## wurtzite AlP(10-10) surface, slab thickness = 16.6 Å
PBE+D3 results
E_surf: 0.97 J m-2

## Fe2GaN(100) surface (#4), slab thickness = 4.1 Å
PET-OMat-S (machine-learned potential) results
E_surf: 1.01 J m-2

## Cr2In(110) surface (#139), slab thickness = 10.6 Å
r2SCAN+rVV10 results
remark: doubtful: it includes the strain energy of another functional's geometry
E_surf: 1.80 J m-2

## PtSeTe(11-20) surface (#156), slab thickness = 9.8 Å
DFT (PBE) results
E_surf: 0.74 J m-2

## hexagonal close-packed Y(10-11) surface, slab thickness = 10.9 Å
WC results
remark: doubtful: it includes the strain energy of another functional's geometry
E_surf: 1.08 J m-2

## zircon (ZrSiO4), (100) face, slab thickness = 9.9 Å
SevenNet-l3i5 (machine-learned potential) results
E_surf: 0.83 J m-2

## ordered PbS0.6Se0.4(11-20) surface (#166), slab thickness = 6.3 Å
DFT (PBEsol) results
E_surf: 0.61 J m-2

## TiGeSi(110) surface (#22), slab thickness = 6.3 Å
DFT (PBE) results
remark: doubtful: it includes the strain energy of another functional's geometry
E_surf: 1.59 J m-2

## VCoSi(110) surface (#216), slab thickness = 5.7 Å
r2SCAN meta-GGA results
E_surf: 2.96 J m-2

## ordered Sr0.5Ca0.5(110) surface (#123), slab thickness = 17.3 Å
DFT (PBEsol) results
E_surf: 0.65 J m-2

## SiO2(110) surface (#20), slab thickness = 8.8 Å
SCAN results
remark: doubtful: it includes the strain energy of another functional's geometry
E_surf: 1.74 J m-2
experiment: SiO2 (amorphous): mean surface energy = 0.26 J/m² (296 K, total surface energy (enthalpy), heat of solution)

## RhPtAl2(110) surface (#123), slab thickness = 11.0 Å
PET-OMAD-S (machine-learned potential) results
E_surf: 1.29 J m-2

## ZrTiN2 (Pmmn), (010) surface, 6.7 Å film
optB86b-vdW results
remark: doubtful: it includes the strain energy of another functional's geometry
E_surf: 1.66 J m-2

## C54 TiSi2(100) surface (#70), slab thickness = 7.1 Å
DFT (PBE) results
remark: doubtful: it includes the strain energy of another functional's geometry
E_surf: 2.13 J m-2

## w-BN (P63mc), (11-20) surface, 7.7 Å film
r2SCAN meta-GGA results
E_surf: 2.38 J m-2

## B1 ZrN(110) surface, slab thickness = 4.8 Å
PET-OMat-S (machine-learned potential) results
E_surf: 2.44 J m-2

## TiCrC2(11-20) surface (#166), slab thickness = 8.8 Å
r2SCAN+rVV10 results
remark: doubtful: it includes the strain energy of another functional's geometry
E_surf: 3.23 J m-2

## Ga4PAsSb2 (Cm), (010) surface, 6.2 Å film
rSCAN results
remark: doubtful: it includes the strain energy of another functional's geometry
E_surf: 0.64 J m-2

## HfPtGe2(100) surface (#31), slab thickness = 3.9 Å
DFT (PBEsol) results
remark: doubtful: it includes the strain energy of another functional's geometry
E_surf: 1.46 J m-2

## Nb4C3 (R-3m), (11-20) surface, 7.8 Å film
PET-OMAD-S (machine-learned potential) results
E_surf: 3.17 J m-2

## brookite TiO2 (Pbca), (010) surface, 13.9 Å film
SevenNet-0 (machine-learned potential) results
E_surf: 0.76 J m-2
experiment: TiO2 (brookite, Pbca): mean surface energy = 1 J/m² (calorimetry)

## TaNbW2Mo2(010) surface (#38), slab thickness = 4.5 Å
SevenNet-l3i5 (machine-learned potential) results
E_surf: 2.50 J m-2

## alpha-quartz GeO2(0001) surface, slab thickness = 9.4 Å
MS2 results
remark: doubtful: it includes the strain energy of another functional's geometry
E_surf: 1.07 J m-2

## FePd(11-20) surface (#166), slab thickness = 9.5 Å
MEAM (force field) results
E_surf: 2.02 J m-2